DFT results

single Ag atom adsorbed at an A-type, square-microfaceted step of Ni(111) | RPBE | nearest-neighbour distance to Ni at the foot of the step 2.67 angstrom | q_Bader at the step foot 0.01 e | magnitude of the Hirshfeld-partitioned spin moment at the step foot 0.03 μ_B
a single Au adatom on bare NiAl(110) | r2SCAN+rVV10 | distance to the closest Ni atom at the energetically most favorable site 2.50 angstrom | height above the topmost atom of the clean surface at the most stable adsorption site 1.72 angstrom | Bader charge in the ground-state adsorption site -0.75 e | magnitude of the Hirshfeld atomic spin population N↑ − N↓ of the adatom at the minimum-energy site 0.00 μ_B